formula; space group; theory; remark; result; experiment
CoSn2; I4/mcm; r2SCAN; metallic, and in good metals electrons carry most of the heat; "electronic contribution to the thermal conductivity at 300 K (Wiedemann–Franz law) 59 W/(m K); B/G ratio 1.58; compressional wave velocity 4.62 km s⁻¹; transverse elastic wave velocity vt 2.70 km s⁻¹; Debye velocity 3.00 km s⁻¹; Debye characteristic temperature 340 K; κL,min 0.81 W/(m K)"; -
Ca₄NiGa; C2/c; r2SCAN; -; "EFG Vzz (Ni) 2.13 ×10²¹ V/m²; quadrupole asymmetry parameter for nickel 0.55; Ni quadrupolar coupling magnitude 8.35 MHz; highest pure quadrupole resonance frequency of nickel 4.38 MHz; EFG Vzz (Ga) 6.58 ×10²¹ V/m²; quadrupole asymmetry parameter for gallium 0.18"; -
Y5RuAu4; P4/mmm; r2SCAN; -; "unscreened plasma energy of the conduction electrons 4.72 eV; lowest unscreened intraband plasma energy over electric-field directions 4.44 eV; lowest bulk plasmon energy 12.10 eV; localised surface plasmon Q factor (−ε1/ε2) for 633 nm light 0.31; fraction of incident sunlight absorbed by an opaque specimen 40 %; visible light transmittance of a 10 nm film 43 %"; -
silver diphosphide (AgP₂); P2₁/c; HSE06; -; computed Eg 1.23 eV; -
YMoB₄; Pbam; GW (G₀W₀@r2SCAN); -; "computed smallest direct gap 0.50 eV; Z factor at the valence band edge 0.75; quasiparticle renormalization factor Z at the CBM 0.77; computed energy gap including spin-orbit interaction 0.40 eV; computed direct band gap with SOC 0.50 eV"; band gap 0.28 eV (resistivity vs temperature)
AgTeSe₂; P4/mmm; r2SCAN+rVV10; -; "nearest-neighbour Ag–Se distance 2.84 Å; nearest-neighbour Te–Se distance 2.84 Å"; -
Cs₂BaTa₂O₇; I4/mmm; r2SCAN; -; "Ba quadrupolar coupling magnitude 7.14 MHz; highest pure quadrupole resonance frequency of barium 3.57 MHz; EFG Vzz (Ta) -20.8 ×10²¹ V/m²; quadrupole asymmetry parameter for tantalum 0.00; Ta quadrupolar coupling magnitude 1592 MHz; highest pure quadrupole resonance frequency of tantalum 341 MHz"; -
C₄H₁₂N₂NiO₆S₂; P2₁/c; r2SCAN+rVV10; -; "nearest-neighbour N–H distance 1.02 Å; nearest-neighbour H–C distance 1.09 Å; nearest-neighbour O–S distance 1.46 Å; nearest-neighbour N–Ni distance 2.05 Å"; -
AgPt₂Te₃; P3̄m1; r2SCAN; -; density of states at the Fermi level 0.15 per eV per atom; -
Y₂ScZrP₄; P2/m; r2SCAN; -; "nearest-neighbour Sc–P distance 2.68 Å; nearest-neighbour Zr–P distance 2.68 Å; nearest-neighbour Y–P distance 2.80 Å"; -
K₂Pt(IO₃)₆; R3̄; r2SCAN; -; volume per atom 15.4 Å³ per atom; -
MgZr3As4; Cmmm; r2SCAN; -; "450 nm reflectance 34 %; 550 nm reflectance 39 %; 633 nm reflectance 47 %; 650 nm reflectance 47 %"; -
LaRhBi₂; I4/mmm; r2SCAN+rVV10; -; computed energy gap including spin-orbit interaction 0.00 eV; -
Ca₂Pd₄Sb₃; Cmce; r2SCAN; -; density of states at the Fermi level 0.32 per eV per atom; -
RbYAuTe₃; Cmcm; r2SCAN+rVV10; -; "nearest-neighbour Au–Te distance 2.74 Å; nearest-neighbour Y–Te distance 3.07 Å; nearest-neighbour Rb–Te distance 3.63 Å"; -
RaAlH5; Pna21; r2SCAN; -; "nearest-neighbour Al–H distance 1.69 Å; nearest-neighbour Ra–H distance 2.76 Å"; -
Cu3Si; Pmm2; r2SCAN; -; "ε1 at 633 nm -17; imaginary part of the dielectric constant at a wavelength of 633 nm 18"; -
CaAl2SiO6; P2/c; r2SCAN; -; CBM effective mass 0.46 m_0; -
Cu2Ag2AuZn2; C2/m; r2SCAN; metallic, and in good metals electrons carry most of the heat; "B/G ratio 3.70; compressional wave velocity 3.95 km s⁻¹; transverse elastic wave velocity vt 1.76 km s⁻¹; Debye velocity 1.99 km s⁻¹; Debye characteristic temperature 241 K; κL,min 0.69 W/(m K)"; -
Zr₂Ni₆Al; P3̄m1; r2SCAN; -; "CIELAB lightness L* 82; a* value -1; b* value 4; CIELAB chroma 4"; -
Ti₂Sn₃; Cmce; r2SCAN; -; compression modulus 95 GPa; -
Ca₅PdIn₄; P4/mmm; r2SCAN; -; "average Bader charge of Ca 1.31 e; average Bader charge of Pd -1.53 e; average Bader charge of In -1.26 e"; -
Ba3In2O5F2; I4/mmm; r2SCAN; -; "G-modulus 39.0 GPa; Young's modulus E 103 GPa; Poisson's ratio σ 0.32; mass density 6.29 g/cm3; B 96.0 GPa; universal anisotropy 0.37"; -
Sr₄PBr₅; C2/m; r2SCAN+rVV10; -; "density-of-states mass of conduction electrons 0.87 m_0; electron effective density of states (Nc) at 300 K 2e+19 per cm³; splitting between the lowest and second-lowest conduction bands 0.47 eV; hole effective mass 1.3 m_0; DOS effective mass m*_DOS (holes) 2.4 m_0; effective density of states for holes at T = 300 K 9.6e+19 per cm³"; -
RbIn₂NpI₆; R3; r2SCAN+rVV10; -; "nearest-neighbour Np–I distance 3.10 Å; nearest-neighbour In–I distance 3.39 Å; nearest-neighbour Rb–I distance 3.55 Å"; -
BaAl₂Si₂; Pnma; r2SCAN; -; "ε1 at 633 nm 28; imaginary part of the dielectric constant at a wavelength of 633 nm 17"; -
Zr₄BTe₄; C2/m; r2SCAN; -; average interband contribution to Im(ε) in the 800–2500 nm range 6.7; -
Pt₄Au₅; I4/mmm; r2SCAN; -; product of resistivity and electron mean free path along the least favourable axis 10.2 ×10⁻¹⁶ Ω m²; -
Na₂Ag₂ThS₄; C2/m; r2SCAN; -; "density-of-states mass of conduction electrons 0.38 m_0; electron effective density of states (Nc) at 300 K 5.8e+18 per cm³; splitting between the lowest and second-lowest conduction bands 0.23 eV; hole effective mass 1.2 m_0; DOS effective mass m*_DOS (holes) 2.0 m_0; effective density of states for holes at T = 300 K 7.2e+19 per cm³"; -
Sr₃PdIrO₆; C2/c; r2SCAN; -; "ΔE_hull 7 meV per atom; E_coh 5.15 eV atom⁻¹; mass density 6.99 g/cm3; formation enthalpy with spin-orbit coupling -2.099 eV atom⁻¹"; -
Sr₃Ni₆Si₂P₄; Immm; r2SCAN; -; "Im ε_inter at ħω = 3 eV 6.4; Im ε_inter at ħω = 5 eV 6.5"; -
Ba₈Pd₂Ag; C2/m; r2SCAN; -; net magnetization 0.06 μ_B/atom; -